First-principles data

Ca2Pd6Si in No. 166 was studied in HSE06, where its density of states within about 0.4 eV of the Fermi energy equals 0.214 states/eV per atom.
Within HSE06, the N_i× defect in Y4AsTe3 in No. 65 (32-atom host supercell) is found to have a density of states within about 0.4 eV of the Fermi energy of 0.324 states/eV per atom.
Within PBEsol, a neutral Ni vacancy in MoNi3 in P63/mmc (24-atom cell) is found to have a density of states within about 0.4 eV of the Fermi energy of 1.074 states/eV per atom.
YCuAl2 in No. 12 was studied in r2SCAN+SOC, where its density of states within about 0.4 eV of the Fermi energy equals 0.487 states/eV per atom.
Within HSE06, Au5CuSn6 in P-31m is found to have a density of states within about 0.4 eV of the Fermi energy of 0.309 states/eV per atom.
Within LDA, Bi substituting for Sn (next to 6 S) in ZrSnS2Te2 in P3m1 (1 in 8) is found to have a density of states within about 0.4 eV of the Fermi energy of 0.385 states/eV per atom.
CaMgAg3AuIn2 in Cm was studied in mBEEF, where its density of states within about 0.4 eV of the Fermi energy equals 0.305 states/eV per atom.
Ti2Ge in No. 140 was studied in LDA, where its density of states within about 0.4 eV of the Fermi energy equals 0.709 states/eV per atom.
The Pd_Ni defect in Sc3NiZn2 in No. 12 (sublattice concentration 1/4) was studied in HSE06, where its density of states within about 0.4 eV of the Fermi energy equals 0.516 states/eV per atom.
The Ni_Mo defect in Cr3Si-type Mo3Pt (sublattice concentration 1/24) was studied in HSE06, where its density of states within about 0.4 eV of the Fermi energy equals 0.698 states/eV per atom.
Within r2SCAN, the V_Cu× defect in AgCu2GaS4 in No. 31 (32-atom host supercell) is found to have a density of states within about 0.4 eV of the Fermi energy of 0.717 states/eV per atom.
Within PBEsol, Pd substituting for Ru in Ca2RuIr3Si4 in P-4m2 (1 in 4) is found to have a density of states within about 0.4 eV of the Fermi energy of 0.459 states/eV per atom.